| crystal | symmetry | functional | remark | result |
|---|---|---|---|---|
| tetragonal AgRhMg₆ | I4/mmm, no. 139 | DFT-PBEsol | - | second-order elastic constant C33 60.64 GPa; second-order elastic constant C44 52.96 GPa; isotropic Poisson ratio (VRH) 0.255; aggregate compressional wave velocity VP 4.987 km s⁻¹; polycrystalline shear wave velocity 2.860 km s⁻¹; elastic Debye temperature θD 354.3 K |
| Ir8Cu | I4/mmm | DFT-PBEsol | - | second-order elastic constant C33 569.9 GPa; second-order elastic constant C44 213.0 GPa; isotropic Poisson ratio (VRH) 0.276; aggregate compressional wave velocity VP 5.298 km s⁻¹; polycrystalline shear wave velocity 2.949 km s⁻¹; elastic Debye temperature θD 406.9 K |
| trigonal NiRu₃Mo₂ | P3m1, no. 156 | DFT-PBEsol | - | second-order elastic constant C33 524.8 GPa; second-order elastic constant C44 125.3 GPa; isotropic Poisson ratio (VRH) 0.317; aggregate compressional wave velocity VP 6.354 km s⁻¹; polycrystalline shear wave velocity 3.291 km s⁻¹; elastic Debye temperature θD 459.6 K |
| hexagonal GaAuSc | P6₃/mmc, no. 194 | DFT-PBEsol | - | second-order elastic constant C33 111.9 GPa; second-order elastic constant C44 48.49 GPa; isotropic Poisson ratio (VRH) 0.296; aggregate compressional wave velocity VP 4.298 km s⁻¹; polycrystalline shear wave velocity 2.313 km s⁻¹; elastic Debye temperature θD 294.9 K |
| RhPd3As8 | R-3 | DFT-PBEsol | - | second-order elastic constant C33 180.0 GPa; second-order elastic constant C44 59.50 GPa; isotropic Poisson ratio (VRH) 0.344; aggregate compressional wave velocity VP 4.975 km s⁻¹; polycrystalline shear wave velocity 2.424 km s⁻¹; elastic Debye temperature θD 311.3 K |
| Cs2SnCl4I2 | I4/mmm | DFT-PBEsol | - | second-order elastic constant C33 12.00 GPa; second-order elastic constant C44 6.44 GPa; maximum phonon frequency at Γ (simulation cell) 274.4 1/cm; isotropic Poisson ratio (VRH) 0.294; aggregate compressional wave velocity VP 2.108 km s⁻¹; polycrystalline shear wave velocity 1.138 km s⁻¹ |
| hexagonal Al₃RhSc₃Si₂ | P6̄2m, no. 189 | DFT-PBEsol | - | second-order elastic constant C33 213.0 GPa; second-order elastic constant C44 107.0 GPa; isotropic Poisson ratio (VRH) 0.208; aggregate compressional wave velocity VP 7.495 km s⁻¹; polycrystalline shear wave velocity 4.551 km s⁻¹; elastic Debye temperature θD 586.0 K |
| trigonal ordered Hf₀.₅Zr₀.₂₅Ti₀.₂₅N | P3m1, no. 156 | DFT-PBEsol | - | second-order elastic constant C33 580.5 GPa; second-order elastic constant C44 115.0 GPa; isotropic Poisson ratio (VRH) 0.256; aggregate compressional wave velocity VP 6.837 km s⁻¹; polycrystalline shear wave velocity 3.917 km s⁻¹; elastic Debye temperature θD 582.4 K |
| tetragonal AgCs₂Cl₇ | I4/mmm, no. 139 | DFT-PBEsol | - | second-order elastic constant C33 36.81 GPa; second-order elastic constant C44 3.74 GPa; isotropic Poisson ratio (VRH) 0.315 |
| trigonal InVNbC | P3̄m1, no. 164 | DFT-PBEsol | - | second-order elastic constant C33 275.0 GPa; second-order elastic constant C44 109.5 GPa; isotropic Poisson ratio (VRH) 0.240 |
| rhombohedral Pt₃IrSc₂ | R3̄m, no. 166 | DFT-HSE06 | - | second-order elastic constant C33 338.1 GPa; second-order elastic constant C44 65.63 GPa; maximum phonon frequency at Γ (simulation cell) 263.9 1/cm; isotropic Poisson ratio (VRH) 0.328; aggregate compressional wave velocity VP 4.725 km s⁻¹; polycrystalline shear wave velocity 2.390 km s⁻¹ |
| tetragonal TaCuAg₂Te₄ | P4̄2m, no. 111 | DFT-r2SCAN | - | second-order elastic constant C33 49.12 GPa; second-order elastic constant C44 13.55 GPa; isotropic Poisson ratio (VRH) 0.261; aggregate compressional wave velocity VP 2.533 km s⁻¹; polycrystalline shear wave velocity 1.440 km s⁻¹; elastic Debye temperature θD 152.0 K |
| tetragonal Ru₄VHf₅ | P4/mmm, no. 123 | DFT-PBEsol | not the ground state; doubtful | second-order elastic constant C33 337.4 GPa; second-order elastic constant C44 86.26 GPa; isotropic Poisson ratio (VRH) 0.290; aggregate compressional wave velocity VP 4.897 km s⁻¹; polycrystalline shear wave velocity 2.665 km s⁻¹; elastic Debye temperature θD 346.8 K |
| hexagonal PtHf₆Te₂ | P6̄2m, no. 189 | DFT-PBEsol | - | second-order elastic constant C33 189.1 GPa; second-order elastic constant C44 67.43 GPa; isotropic Poisson ratio (VRH) 0.316; aggregate compressional wave velocity VP 4.001 km s⁻¹; polycrystalline shear wave velocity 2.076 km s⁻¹; elastic Debye temperature θD 252.6 K |
| tetragonal Fe₂MoV₅ | I4/mmm, no. 139 | DFT-PBEsol | - | second-order elastic constant C33 433.4 GPa; second-order elastic constant C44 76.39 GPa; isotropic Poisson ratio (VRH) 0.315 |
| CaYPt4Sn2 | P-6m2 | DFT-PBEsol | - | second-order elastic constant C33 158.5 GPa; second-order elastic constant C44 47.10 GPa; isotropic Poisson ratio (VRH) 0.330; aggregate compressional wave velocity VP 3.893 km s⁻¹; polycrystalline shear wave velocity 1.961 km s⁻¹; elastic Debye temperature θD 241.8 K |